Computed values

At the r2SCAN level, BaCuZn2 (space group No. 160) shows a volume of 23.5 Å³/atom. According to PBEsol, Hf3ZrMo6Cr2 (space group No. 160) has a volume of 16.8 Å³/atom. At the PBEsol level, Sc2ZrZnCu2Al3 (space group No. 38) shows a formation energy of -0.42 eV/atom. According to r2SCAN, CdAlSiN3 (space group No. 4) (+3% biaxial strain in the (100) plane, other dimensions held) (remark: without LO-TO splitting) has a highest zone-center phonon frequency of 848 cm-1. At the PBEsol+DMFT level, NiGeF6 (space group No. 148) shows a largest lasting moment of a d shell in the paramagnet of 1.928 μB and a largest instantaneous moment of a d shell of 1.947 μB. According to PET-MAD-S 1.6 (machine-learned potential), Cd4HgSeTe4 (space group I-4) (-2.4% uniaxial strain along [110]) has a lowest optical phonon at the zone centre (negative if imaginary) of 30.25 cm⁻¹. At the PET-OMAD-S (machine-learned potential) level, TiMo (space group No. 65) (remark: without LO-TO splitting) shows a highest zone-center phonon frequency of 235 cm-1. According to DD-RSH-CAM, AlVO4 (space group No. 216) has a calculated smallest direct gap of 8.484 eV.